First-principles data

| compound | space group | case | method | remark | result | expt. |
|---|---|---|---|---|---|---|
| LaPt$_2$GaGe | No. 107 | - | HSE06 | - | average DOS within approximately ±0.2 eV of the Fermi level 0.530 states/eV per atom | - |
| SrNiAlGe$_2$ | No. 107 | - | BLYP | - | volume 20.9 Å³/atom | - |
| ZrTiPd | Cmcm | - | r2SCAN | - | avg. distance from Ti to its 14 NNs 3.061 Å | - |
| CdZn$_3$S$_2$Se$_2$ | No. 160 | - | AM05+U | - | conduction-band effective mass 0.13 m_0 | - |
| Li$_2$ZrF$_6$ | No. 162 | - | r2SCAN+D3(BJ) | - | highest Gamma-point phonon wavenumber of the calculated cell 584.1 cm^-1 | - |
| Cr$_2$FePd$_2$ | No. 63 | - | MACE-MPA-0 (machine-learned potential) | doubtful: it relaxed to a cell whose proportions differ from the given one's by over 8% | transverse wave speed c$_T$ in a polycrystalline solid 2.261 km/s; Debye characteristic temperature from elastic data 317.4 K | - |
| BaCd$_2$Ge$_2$ | No. 139 | - | r2SCAN | - | average DOS within approximately ±0.2 eV of the Fermi level 0.271 states/eV per atom | - |
| thortveitite-type In$_2$Ge$_2$O$_7$ | - | - | HSE06 | - | computed band gap E$_g$ 3.89 eV | band gap 4.43 eV |
| LaTi$_3$ | No. 187 | - | r2SCAN+SOC | - | formation energy per atom 0.27 eV atom⁻¹ | - |
| CuRhAl$_2$ | No. 123 | - | HISS | - | volume 13.1 Å³/atom | - |
| NiY2GeO6 | R-3 | - | r2SCAN+rVV10 | - | volume 10.8 Å³/atom | - |
| In$_2$Al$_3$As$_4$Sb | No. 8 | at the lattice parameters of In$_2$Al$_3$P$_4$Sb | GW (G0W0@HSE06) | - | computed band gap E$_g$ 1.83 eV | - |
| infinite-layer CaCuO$_2$ | - | uniaxial strain ε = -2% along [100] | PBEsol | - | average DOS within approximately ±0.2 eV of the Fermi level 0.173 states/eV per atom; avg. Fermi velocity v$_F$ 6.772 10⁵ m/s; strain energy 3.851 meV per atom; σ (uniaxial, tension positive) -5.493 GPa | - |
| Zr$_2$AgIn | No. 25 | - | LDA | - | computed band gap E$_g$ 0.00 eV | - |
| Pb$_4$Ge$_3$Sn | No. 160 | - | r2SCAN | - | average DOS within approximately ±0.2 eV of the Fermi level 0.154 states/eV per atom | - |
| palmierite-type Ba3Nb2O8 | R-3m | - | HISS | - | computed minimum direct energy gap 6.987 eV | - |
| Co5Pd | P-3m1 | at 10 GPa | MEAM (force field) | - | volume 11.3 Å³/atom | - |
| Al$_8$Ge | No. 139 | - | PET-MAD-S 1.6 (machine-learned potential) | - | lowest Γ-point phonon frequency excluding acoustic modes (imaginary reported as negative) 78.45 cm^-1 | - |
| Mo$_5$WCo$_2$ | No. 115 | - | r2SCAN | - | formation energy per atom 0.11 eV atom⁻¹ | - |
| ScYInGa | No. 99 | - | r2SCAN | - | average DOS within approximately ±0.2 eV of the Fermi level 0.503 states/eV per atom; avg. Fermi velocity v$_F$ 4.177 10⁵ m/s; direction-averaged Drude plasma frequency 3.851 eV; unscreened plasma energy in the basal plane 3.915 eV; ω$_p$ ∥ c 3.719 eV; directionally averaged resistivity–mean free path product 18.31 10⁻¹⁶ Ω m² | - |
| Mg6CuGa | I4/mmm | - | vdW-DF-cx | doubtful: it includes the strain energy of another functional's geometry | formation energy per atom -0.03 eV atom⁻¹ | - |
| BaHBrCl | No. 6 | -0.5% biaxial strain parallel to (001) | PBEsol | - | lowest Γ-point phonon frequency excluding acoustic modes (imaginary reported as negative) 44.35 cm^-1; average electronic part of the relative permittivity 3.331; polarization-averaged long-wavelength refractive index 1.825 | - |
| BSi$_2$As | No. 122 | +0.5% biaxial strain parallel to (100) | PBEsol | - | strain energy 0.532 meV per atom; mean in-plane normal stress in the tension-positive convention 1.049 GPa | - |
| K$_2$BaS$_2$ | No. 139 | - | HSE06 | - | computed minimum direct energy gap 3.337 eV | - |
| CoGaGe | P4/nmm | - | r2SCAN | - | net spin moment 0.22 μB/atom | - |
| RbLiCdTe$_2$ | No. 119 | - | SCAN | - | volume 32.4 Å³/atom | - |
| Sr$_2$Cu$_2$Zn | No. 71 | - | PBEsol | - | formation energy per atom -0.08 eV atom⁻¹ | - |
| Ta$_2$Pb | No. 139 | -1.2% biaxial strain parallel to (110) | M06-SX | - | computed band gap E$_g$ 0.00 eV | - |
| V$_3$HfCN$_3$ | No. 107 | - | PBEsol | - | volume 9.4 Å³/atom | - |
| Cu2ZnGeTe3S | Cm | - | PBEsol | - | volume 24.2 Å³/atom | - |
| Li$_3$TaO$_4$ | No. 12 | -1% biaxial strain parallel to (001) | PBEsol | - | distance from Ta to its farthest first-shell neighbor 2.018 Å; strain perpendicular to the (001) plane 0.498 % | - |
| AgInSeTe | No. 24 | - | HSE06 | - | volume 31.2 Å³/atom | - |